{"compound": "scandium nickel antimonide (Sc2NiSb)", "space_group": "Amm2, no. 38", "system": "fixed Sc2NiAs cell", "method": "PET-OMat-S (machine-learned potential)", "remark": "without LO-TO splitting", "highest Γ-point phonon frequency [cm^-1]": 299}
{"compound": "Cd3HgSeTe3", "space_group": "Amm2, no. 38", "method": "PET-MAD-S 1.6 (machine-learned potential)", "remark": "without LO-TO splitting", "highest Γ-point phonon frequency [cm^-1]": 168}
{"compound": "gallium aluminum arsenide (GaAl3As4)", "space_group": "P-4m2, no. 115", "method": "DFT-PBEsol", "remark": "without LO-TO splitting", "highest Γ-point phonon frequency [cm^-1]": 385}
{"compound": "intermetallic Ti2RuNiAl2", "space_group": "P-6m2, no. 187", "method": "DFT-PBEsol", "remark": "without LO-TO splitting", "highest Γ-point phonon frequency [cm^-1]": 377}
{"compound": "calcium magnesium phosphide (CaMg5P4)", "space_group": "P-3m1, no. 164", "method": "DFT-r2SCAN", "remark": "without LO-TO splitting", "highest Γ-point phonon frequency [cm^-1]": 357}
{"compound": "CsRbZn2As2", "space_group": "P-3m1", "method": "PET-OMat-S (machine-learned potential)", "remark": "without LO-TO splitting", "highest Γ-point phonon frequency [cm^-1]": 213}
{"compound": "intermetallic TiPdPb", "space_group": "F-43m, no. 216", "method": "DFT-PBEsol", "remark": "without LO-TO splitting", "highest Γ-point phonon frequency [cm^-1]": 203}
{"compound": "scandium gallium nitride (Sc2GaN3)", "space_group": "I4/mmm, no. 139", "system": "biaxially strained by +2% in the (001) plane", "method": "DFT-PBEsol", "remark": "without LO-TO splitting", "highest Γ-point phonon frequency [cm^-1]": 673}